Calculated properties

crystal & symmetry & system & functional & remark & result \\
\hline
TaW$_{3}$Se$_{8}$ & Pmm2 & neutral vacant Se site (Va$_\text{Se}$) (site 3 of 4), supercell size: 24 atoms & PBE+D3(BJ) & doubtful & density of electronic states g(E) within roughly 0.4 eV on either side of the Fermi level 0.310 states/eV per atom \\
Ge2SiC & P3m1 & neutral C vacancy, 36-atom cell & r²SCAN & - & density of electronic states g(E) within roughly 0.4 eV on either side of the Fermi level 0.143 states/eV per atom \\
Fe$_{3}$Co$_{3}$Ni$_{2}$Pd & P31m & - & PBEsol & - & density of electronic states g(E) within roughly 0.4 eV on either side of the Fermi level 1.200 states/eV per atom; spin polarization near E$_{F}$ -51.72 %; largest local spin magnetic moment μ$_{spin}$ 2.509 Bohr magnetons; mixing enthalpy with respect to P3m1 FeCoPd and P3m1 FeCoNi 5.953 meV atom⁻¹ \\
WMoSi$_{4}$ & Cmmm & neutral vacant Si site (Va$_\text{Si}$) (next to 2 Mo, 5 Si and 3 W), supercell size: 36 atoms & r²SCAN & - & density of electronic states g(E) within roughly 0.4 eV on either side of the Fermi level 0.317 states/eV per atom \\
W$_{2}$Mo$_{3}$N$_{5}$ & P$\bar{6}$m2 & - & LAK & - & density of electronic states g(E) within roughly 0.4 eV on either side of the Fermi level 0.534 states/eV per atom \\
MoN & P6$_{3}$/mmc & neutral vacant N site (Va$_\text{N}$), supercell size: 32 atoms & PBE & - & density of electronic states g(E) within roughly 0.4 eV on either side of the Fermi level 0.447 states/eV per atom \\
SnSi$_{4}$Ge$_{5}$ & Cm & neutral vacant Si site (Va$_\text{Si}$) (site 2 of 4), supercell size: 30 atoms & vdW-DF2 & - & density of electronic states g(E) within roughly 0.4 eV on either side of the Fermi level 0.210 states/eV per atom \\
PbGe & F$\bar{4}$3m & neutral vacant Pb site (Va$_\text{Pb}$), supercell size: 32 atoms & LDA & doubtful & density of electronic states g(E) within roughly 0.4 eV on either side of the Fermi level 0.342 states/eV per atom \\
PbCdTe$_{2}$ & R$\bar{3}$m & Al on the Pb site (Al$_\text{Pb}$), 14.3% Al-doped & PBEsol & - & density of electronic states g(E) within roughly 0.4 eV on either side of the Fermi level 0.183 states/eV per atom \\
ScIrAs & P31m & - & PBEsol & - & density of electronic states g(E) within roughly 0.4 eV on either side of the Fermi level 0.494 states/eV per atom \\
MAX-phase Cr$_{2}$CGe & - & neutral H in an interstitial position (H$_\text{i}$), supercell size: 32 atoms & LAK & - & density of electronic states g(E) within roughly 0.4 eV on either side of the Fermi level 0.833 states/eV per atom \\
C14 YOs$_{2}$ & - & Hf on the Y site (Hf$_\text{Y}$), 8.33% Hf-doped & PBEsol & - & density of electronic states g(E) within roughly 0.4 eV on either side of the Fermi level 0.925 states/eV per atom \\
BiMoN$_{3}$ & - & freestanding sheet & PBE & - & density of electronic states g(E) within roughly 0.4 eV on either side of the Fermi level 0.148 states/eV per atom \\
HfZrCN & R3m & Sn on the Zr site (Sn$_\text{Zr}$), on 1 of 7 sublattice sites & vdW-DF-cx & - & density of electronic states g(E) within roughly 0.4 eV on either side of the Fermi level 0.253 states/eV per atom \\
Zr$_{2}$V$_{2}$GeSi & P4mm & neutral vanadium self-interstitial, supercell size: 24 atoms & PBEsol & - & density of electronic states g(E) within roughly 0.4 eV on either side of the Fermi level 0.572 states/eV per atom \\
TiHfCN & P4/mmm & neutral vacant N site (Va$_\text{N}$), +0.5% biaxial strain in the (001) plane of the ordered structure, 32-atom supercell & PBE & - & density of electronic states g(E) within roughly 0.4 eV on either side of the Fermi level 0.304 states/eV per atom \\
PdNiGeSi & P2$_{1}$/m & neutral vacant Ge site (Va$_\text{Ge}$), supercell size: 32 atoms & r²SCAN & - & density of electronic states g(E) within roughly 0.4 eV on either side of the Fermi level 0.321 states/eV per atom \\
MoP & P3m1 & - & PW91 & - & density of electronic states g(E) within roughly 0.4 eV on either side of the Fermi level 0.405 states/eV per atom \\
hP12-WB$_{2}$ & - & neutral vacant B site (Va$_\text{B}$) (site 1 of 3), supercell size: 48 atoms & r2SCAN+rVV10 & - & density of electronic states g(E) within roughly 0.4 eV on either side of the Fermi level 0.286 states/eV per atom \\
ZrMoN$_{2}$ & P$\bar{6}$m2 & neutral vacant Zr site (Va$_\text{Zr}$), supercell size: 36 atoms & WC & - & density of electronic states g(E) within roughly 0.4 eV on either side of the Fermi level 0.291 states/eV per atom \\
Ag & - & - & SCAN & doubtful & density of electronic states g(E) within roughly 0.4 eV on either side of the Fermi level 0.273 states/eV per atom \\
CrNb$_{3}$S$_{6}$ & P6$_{3}$22 & - & r²SCAN & - & density of electronic states g(E) within roughly 0.4 eV on either side of the Fermi level 0.155 states/eV per atom; spin polarization near E$_{F}$ 77.06 %; largest local spin magnetic moment μ$_{spin}$ 2.663 Bohr magnetons \\
Ti$_{4}$CN$_{3}$ & Pm$\bar{3}$m & - & PBEsol & - & density of electronic states g(E) within roughly 0.4 eV on either side of the Fermi level 0.373 states/eV per atom \\
LuBa$_{2}$Cu$_{3}$O$_{6}$ & P4/mmm & neutral Lu self-interstitial (Lu$_\text{i}$), supercell size: 48 atoms & r2SCAN+rVV10 & - & density of electronic states g(E) within roughly 0.4 eV on either side of the Fermi level 0.175 states/eV per atom \\
MnGa$_{4}$ & Im$\bar{3}$m & neutral C in an interstitial position (C$_\text{i}$), supercell size: 30 atoms & r²SCAN & - & density of electronic states g(E) within roughly 0.4 eV on either side of the Fermi level 0.229 states/eV per atom; spin polarization near E$_{F}$ 4.62 %; net spin magnetization integrated over the cell 0.115 Bohr magnetons; largest local spin magnetic moment μ$_{spin}$ 1.816 Bohr magnetons \\
ScTaPt$_{2}$Ga$_{2}$ & Pmc2$_{1}$ & neutral vacant Pt site (Va$_\text{Pt}$) (4-fold site), supercell size: 24 atoms & vdW-DF-cx & - & density of electronic states g(E) within roughly 0.4 eV on either side of the Fermi level 0.576 states/eV per atom \\
Au$_{3}$CuIn$_{2}$ & P4mm & Hg on the Au site (Hg$_\text{Au}$) (next to 1 Au, 4 Cu and 5 In), on 1 of 12 sublattice sites & PBEsol & - & density of electronic states g(E) within roughly 0.4 eV on either side of the Fermi level 0.300 states/eV per atom \\
HfZr$_{2}$N$_{3}$ & I4/mmm & - & TPSS & - & density of electronic states g(E) within roughly 0.4 eV on either side of the Fermi level 0.295 states/eV per atom \\
NbMoS$_{2}$Se$_{2}$ & P$\bar{6}$m2 & - & rev-vdW-DF2 & doubtful & density of electronic states g(E) within roughly 0.4 eV on either side of the Fermi level 0.434 states/eV per atom \\
LaCu$_{2}$Ge$_{2}$ & I4/mmm & neutral vacant La site (Va$_\text{La}$), supercell size: 25 atoms & LDA & - & density of electronic states g(E) within roughly 0.4 eV on either side of the Fermi level 0.348 states/eV per atom \\
Sn2W2S4TeSe3 & P3m1 & - & r²SCAN & - & density of electronic states g(E) within roughly 0.4 eV on either side of the Fermi level 0.205 states/eV per atom \\
Pt$_{4}$Ni$_{4}$Ge$_{3}$Si$_{5}$ & Pm & Cu on the Ni site (Cu$_\text{Ni}$) (next to 4 Pt and 6 Si), on 1 of 8 sublattice sites & PBE & - & density of electronic states g(E) within roughly 0.4 eV on either side of the Fermi level 0.294 states/eV per atom \\